Computed values

rev-vdW-DF2//r²SCAN+rVV10 predicts that the reaction SiH2(NEt2)2 → SiH(NEt2)2* + H* (SiH2(NEt2)2 = bis(diethylamino)silane) on bare Cu(111) (1.48 nm² cell) (remark: r2SCAN+rVV10 missed its lab check on barriers) has an activation barrier relative to the adsorbed state of 0.09 eV and a transition-state level, with the zero of energy at the separated reactants of -1.10 eV.